First-principles data

formula  space group  theory  electron effective mass [m₀]
GaAl$_{2}$N$_{2}$P  P2$_{1}$  DFT (PBE)  0.23